Calculations on LaYO2Te in #107 with PBEsol (remark: doubtful) yield a c-axis component of the lattice thermal conductivity tensor at room temperature of 3.263 W/(m·K) and an extraordinary minus ordinary refractive index of -0.308.
Calculations on ordered Si0.5Ge0.3Sn0.2 in #160 (at a pressure of 2 GPa) with HSE06 yield a cell volume per atom of 23.0 Å³/atom.
Calculations on Cu7Si in Fm-3m (-1% uniaxial strain along [110]) with GFN1-xTB (tight binding) yield a cell volume per atom of 13.9 Å³/atom.
Calculations on CdHg2BeTe4 in #82 with CAM-B3LYP yield a cell volume per atom of 31.7 Å³/atom.
Calculations on MnTiF6 in #225 with PBEsol+U yield a maximum site-projected spin moment of 4.249 Bohr magnetons.
With BEEF-vdW, we obtain for Ba2Au3Ge in #25 an electronic density of states near the Fermi level (within about 0.2 eV) of 0.470 states/eV per atom.
Calculations on CaAg2S2 in #164 (in the unit cell of SrAg2S2) with HSE06 yield a theoretical direct gap Eg,dir of 1.843 eV.
Calculations on Al2B4N5Sb in #146 with PBEsol yield a θD from elastic constants of 742.2 K.